{"formula": "TlAlF4", "sg": "I4/mcm", "case": "O substituting for F (1-fold site), 1 in 16", "xc": "DFT (PBEsol)", "remark": "doubtful", "net spin magnetisation per cell [Bohr magnetons]": 1}
{"formula": "Ti2SrBaO6", "sg": "R3m, rhombohedral", "case": "N_O (5-fold site), 8.33% N", "xc": "DFT (PBEsol)", "length of lattice vector a [Å]": 5.587, "c lattice constant [Å]": 13.71, "mean dopant–neighbour distance over the 2 closest atoms [Å]": 1.992, "relative change in volume per atom [%]": 0.607}
{"formula": "GaInAl2TeSe3", "sg": "Cm, monoclinic", "case": "free-standing 2D crystal, 1 layer", "xc": "MACE-MPA-0+D3(BJ) (machine-learned potential)", "cleavage energy [J/m2]": 0.2}
{"formula": "Sc6AlIn3N10", "sg": "Amm2", "xc": "DFT (PBE)", "reciprocal of the direction-averaged inverse hole effective mass [m_e]": 0.551, "ΔH_mix relative to Sc3In2N5 (I4/mmm) and Sc3Al2N5 (I4/mmm) [meV per atom]": 11.78}
{"formula": "smithsonite (ZnCO3)", "sg": "R-3c", "case": "neutral C interstitial, 40-atom cell, from the pure elements", "xc": "DFT (PBEsol)", "E_f [eV]": 4.8}
{"formula": "SnGeBi4Te8", "sg": "Cm, monoclinic", "xc": "PBE+D3(BJ)", "length of lattice vector a [Å]": 27.63, "lattice parameter b [Å]": 4.355, "c lattice constant [Å]": 7.553, "density [g/cm^3]": 7.517, "mean nearest-neighbour distance [Å]": 3.028, "cell angle beta (conventional cell) [deg]": 95.29}
{"formula": "AlNbHfC(10-10) surface", "sg": "P-3m1, trigonal", "case": "8.3 Å film", "xc": "DFT (PBE)", "electron work function [eV]": 4.0}
{"formula": "LiO4I", "sg": "I4_1/a, tetragonal", "xc": "PBE+D3(BJ)", "length of lattice vector a [Å]": 4.876, "c lattice constant [Å]": 12.46, "density [g/cm^3]": 4.435, "mean nearest-neighbour distance [Å]": 1.855, "average layer-to-layer distance [Å]": 3.116}
{"formula": "NaKGeF6", "sg": "F-43m, cubic", "xc": "revPBE+D3(BJ)", "remark": "doubtful: it includes the strain energy of another functional's geometry", "formation energy from the elements [eV/atom]": -2.6}
{"formula": "Ti2Ta3C5", "sg": "C2/m, monoclinic", "xc": "PW91", "N(E) within ~0.4 eV of EF [states/eV per atom]": 0.299}
{"formula": "Sb4S3Te3", "sg": "P-1", "case": "neutral S interstitial, 30-atom cell", "xc": "DFT (PBEsol)", "largest displacement of a host atom [Å]": 0.276}
{"formula": "Pd", "sg": "Fm-3m", "xc": "DFT (PBEsol)", "remark": "doubtful", "N(E) within ~0.4 eV of EF [states/eV per atom]": 1.630}
{"formula": "GaAl3N4", "sg": "Cm", "case": "Cd substituting for Ga (site 1 of 2), 1 in 4", "xc": "LAK", "remark": "doubtful: it includes the strain energy of another functional's geometry", "ΔE_sub [eV]": 4.4}
{"formula": "CuAl2", "sg": "P2/m, monoclinic", "case": "In_Al (next to 8 Al and 4 Cu), 1 in 24", "xc": "DFT (PBE)", "remark": "doubtful: it includes the strain energy of another functional's geometry", "ΔE_sub [eV]": 1.2}
{"formula": "gamma-MoC(11-20) surface", "sg": "P-6m2, hexagonal", "case": "8.7 Å film", "xc": "DFT (PBEsol)", "N(E) within ~0.2 eV of EF [states/eV per atom]": 0.458}
{"formula": "AlInCTe(11-20) surface", "sg": "R3m, rhombohedral", "case": "7.7 Å film", "xc": "HSE06@PBE", "theoretical minimum vertical band gap [eV]": 1.708}
{"formula": "PbMg5", "sg": "R32, rhombohedral", "case": "Vac_Pb (q = 0), 24-atom cell, Mg-rich", "xc": "DFT (PBEsol)", "E_f [eV]": 0.8}
{"formula": "In2SeS", "sg": "P21/m", "case": "sheet, 2 layers", "xc": "HSE06@PBE", "theoretical minimum vertical band gap [eV]": 2.387}
{"formula": "xenotime YPO4(110) surface", "sg": "I4_1/amd, tetragonal", "case": "4.9 Å film", "xc": "DFT-LDA", "E_vac − E_VBM [eV]": 7.7}
{"formula": "tetragonal rutile VO2", "case": "O_i (q = 0), 24-atom cell", "xc": "DFT (PBE)", "N(E) within ~0.4 eV of EF [states/eV per atom]": 0.471, "spin polarization near the Fermi level [%]": 84.72, "net spin magnetisation per cell [Bohr magnetons]": 7.997, "maximum local spin moment [Bohr magnetons]": 1.127}
{"formula": "Cs3HF2(001) surface", "sg": "Immm, orthorhombic", "case": "6.4 Å film", "xc": "DFT (PBEsol)", "theoretical energy gap [eV]": 2.8}
{"formula": "W3TaS8", "sg": "Cm, monoclinic", "case": "free-standing 2D crystal, 1 layer", "xc": "PBE+D3(BJ)", "formation energy from the elements [eV/atom]": -0.9}
{"formula": "WTa", "case": "(100)-oriented slab, about 8 Å thick", "xc": "DFT-LDA", "N(E) within ~0.2 eV of EF [states/eV per atom]": 1.005}
{"formula": "Hg4AuAg3Te4I4", "sg": "Pm, monoclinic", "xc": "DFT (PBEsol)", "effective mass of electrons [m_e]": 0.22}